Simulation summary

The reaction HF(g) → F(surface) + 1/2 H2(g) on initially unpassivated, dimerized silicon (100) in the buckled p(2×2) structure, after adsorbing 16.9 fluorine atoms per nm² (surface area of 1.18 nm² per cell) was studied in HSE06//r2SCAN+rVV10 (remark: r2SCAN+rVV10 missed its lab check on metals; a rebuilt layer, which a real surface needn't reach), where its mean reaction energy between zero coverage and this coverage equals -1.44 eV.
Within rev-vdW-DF2//r2SCAN+rVV10, the reaction O(surface) + 2 HF(g) → 2 F(surface) + H2O(g) on rearranged configuration of F-bearing a-HfO$_2$ after F-for-O substitution (2.5 O nm⁻², 2 F per O) (surface area of 1.20 nm² per cell) (remark: not checked against measurements; a rebuilt layer, which a real surface needn't reach; one patch of a glass that a learned potential made; the slab may be too thin) is found to have a mean reaction energy between zero coverage and this coverage of -1.47 eV and an average ΔE of reaction over the coverage range from 1.7 per nm² to the present coverage of -1.72 eV.
The reaction HF(g) → F(surface) + 1/2 H2(g) on initially unpassivated copper (110) surface with fluorine adsorbed to an areal density of 5.6 atoms/nm² (surface area of 0.72 nm² per cell) was studied in rev-vdW-DF2//r2SCAN+rVV10 (remark: r2SCAN+rVV10 missed its lab check), where its mean reaction energy between zero coverage and this coverage equals -0.39 eV.
Within rev-vdW-DF2//r2SCAN+rVV10, the reaction 1/2 N2(g) → N(surface) on initially unpassivated aluminum (110) surface with nitrogen adsorbed to an areal density of 8.9 atoms/nm² (surface area of 0.90 nm² per cell) (remark: r2SCAN+rVV10 missed its lab check; a rebuilt layer, which a real surface needn't reach) is found to have a mean reaction energy between zero coverage and this coverage of -1.93 eV and an average ΔE of reaction over the coverage range from 6.7 per nm² to the present coverage of -2.38 eV.